First-principles data

r2SCAN+rVV10 predicts that the reaction Ru(EtCp)2 → C14H17Ru* + H* (by C-H scission; Ru(EtCp)2 = bis(ethylcyclopentadienyl)ruthenium) at a full inhibitor layer of butanethiol (bound by BuSH → C4H9* + S* + ½ H2; 2.7 per nm²), less one molecule per cell, on clean W(110) surface (surface cell area 1.48 nm²) has a Bader charge of the reacting W atom at the transition state of 0.50 e, a Bader charge of the reacting C atom at the transition state of -0.40 e and a Bader charge of the reacting H atom at the transition state of -0.20 e.